First-principles data

At the r2SCAN on r2SCAN+rVV10 geometries level, an F atom (in F4S, which has no bond to the surface; bonded to S; F-S 1.75 Å; one of 2 alike) of reacted SF6 (split into F4S (with no bond to the surface) and 2 × F (on Si)) on F-terminated Si(100)-(2×1) (one F per dimer atom) (areal coverage of 0.85 per square nanometer) (remark: other products may be lower) shows a Bader charge of F (ground state) of -0.67 e, a Bader charge of F (with the core hole, counting its charge) of 0.02 e, an adsorbate's gain of Bader electrons with the core hole (which overstates the charge transfer) of 0.08 and a range of the initial-state F 1s shifts over the like atoms (highest less lowest) of 0.69 eV.
At the r2SCAN on r2SCAN+rVV10 geometries level, a surface F atom (bonded to 3 Zn; 1.2 Å below the adsorbate-free surface's top heavy atom) beside reacted ClF3 (split into ClF2 (on O and Zn) and F (on Zn)) on ZnO(10-10) (wurtzite), fluorinated, 11.9 F per square nanometre (areal coverage of 0.75 per square nanometer) (remark: the surface is metastable, as it has a lower form; other products may be lower) shows a Bader charge of F (ground state) of -0.76 e and a Bader charge of F (with the core hole, counting its charge) of -0.04 e.
At the r2SCAN on r2SCAN+rVV10 geometries level, an F atom (in F4Mo; bonded to Mo, and to Hf of the surface) of reacted MoF6 (split into F4Mo (on Hf and O) and 2 × F (on Hf)) on clean m-HfO<sub>2</sub>(001) (areal coverage of 0.95 per square nanometer) (remark: the surface is metastable, as it has a lower form; other products may be lower) shows a Bader charge of F (ground state) of -0.67 e, a Bader charge of F (with the core hole, counting its charge) of 0.01 e and an adsorbate's gain of Bader electrons with the core hole (which overstates the charge transfer) of 0.32.
According to r2SCAN on r2SCAN+rVV10 geometries, an F atom (in a molecule with no bond to the surface; bonded to Xe; accepting an H bond from O; one of 2 alike) of intact adsorbed XeF2 on amorphous InGaZnO4 with 6.9 OH per nm² (coverage 0.86 per nm²) (remark: one small patch, and a learned potential made the glass; the surface is metastable, as it has a lower form; at best metastable, as a reacted form is lower) has a Bader charge of F (ground state) of -0.60 e.
According to r2SCAN, one fluorine atom introduced into the amorphous Ta<sub>50</sub>Si<sub>20</sub>N<sub>30</sub> structure (in one cell, at the most stable site, with nearby atoms Ta 2.07, Si 2.48, Ta 2.63 Å away) (remark: a learned potential made the glass) has a Bader charge of F of -0.81 e, a rough partial volume of F of 2.6 Å³ and a largest displacement of a host atom (one of N) of 1.21 Å.
According to r2SCAN on r2SCAN+rVV10 geometries, an F atom (bonded to Si of the surface; F-surface Si 1.57 Å) of reacted MoF6 (split into F3Mo (on N) and 3 × F (on Si)) on bare β-Si<sub>3</sub>N<sub>4</sub> (0001) surface (areal coverage of 0.67 per square nanometer) (remark: the surface is metastable, as it has a lower form; other products may be lower) has a Bader charge of F (ground state) of -0.84 e, a Bader charge of F (with the core hole, counting its charge) of -0.02 e and an adsorbate's gain of Bader electrons with the core hole (which overstates the charge transfer) of 0.15.
According to r2SCAN on r2SCAN+rVV10 geometries, an F atom (bonded to C; F-C 1.37 Å; one of 4 alike) of intact adsorbed hexafluorobutadiene on pristine GaN(10-10) (areal coverage of 1.01 per square nanometer) has a Bader charge of F (ground state) of -0.67 e, a Bader charge of F (with the core hole, counting its charge) of 0.04 e, an adsorbate's gain of Bader electrons with the core hole (which overstates the charge transfer) of 0.36 and a range of the initial-state F 1s shifts over the like atoms (highest less lowest) of 0.18 eV.
At the r2SCAN on r2SCAN+rVV10 geometries level, an F atom (bonded to Ti of the surface; accepting an H bond from N; one of 2 alike) of reacted F2 (split into 2 × F (on Ti)) on fully NH-covered TiN(111), with NH on the N sites that continue the bulk lattice (areal coverage of 1.08 per square nanometer) (remark: an idealized termination; other products may be lower) shows a Bader charge of F (ground state) of -0.70 e, a Bader charge of F (with the core hole, counting its charge) of 0.00 e, an adsorbate's gain of Bader electrons with the core hole (which overstates the charge transfer) of 0.32 and a range of the initial-state F 1s shifts over the like atoms (highest less lowest) of 0.17 eV.
At the r2SCAN level, the Y<sub>Ca</sub>–V<sub>Ca</sub> pair in CaF<sub>2</sub> (Fm-3m, no. 225) (charge state -1) shows a Bader charge of F (mean over 2 atoms 4.3 Å from the defect's centre) of -0.83 e and a Bader charge of Ca (mean over 2 atoms 5.0 Å from the defect's centre) of 1.69 e.
According to r2SCAN on r2SCAN+rVV10 geometries, an F atom (bonded to 3 Pd of the surface) of reacted NF3 (split into F2N (on Pd) and F (on Pd)) on bare Pd(111) (coverage 0.95 per nm²) (remark: other products may be lower) has a Bader charge of F (ground state) of -0.63 e, a Bader charge of F (with the core hole, counting its charge) of -0.05 e and an adsorbate's gain of Bader electrons with the core hole (which overstates the charge transfer) of 0.44.
According to r2SCAN on r2SCAN+rVV10 geometries, an F atom (bonded to C; one of 6 alike) of intact adsorbed hexafluoroacetylacetone (enol) on bare Ge(100), with buckled dimers (p(2×2)) (coverage 0.78 per nm²) has a Bader charge of F (ground state) of -0.68 e, a Bader charge of F (with the core hole, counting its charge) of 0.05 e, an adsorbate's gain of Bader electrons with the core hole (which overstates the charge transfer) of 0.16 and a range of the initial-state F 1s shifts over the like atoms (highest less lowest) of 0.26 eV.
According to r2SCAN on r2SCAN+rVV10 geometries, an F atom (bonded to Ga of the surface) of reacted hexafluorobutadiene (split into F (on Ga) and C4F5 (on Ga and O)) on bare β-Ga<sub>2</sub>O<sub>3</sub> (010) surface (areal coverage of 0.73 per square nanometer) (remark: the surface is metastable, as it has a lower form; other products may be lower) has a Bader charge of F (ground state) of -0.74 e, a Bader charge of F (with the core hole, counting its charge) of 0.01 e and an adsorbate's gain of Bader electrons with the core hole (which overstates the charge transfer) of 0.23.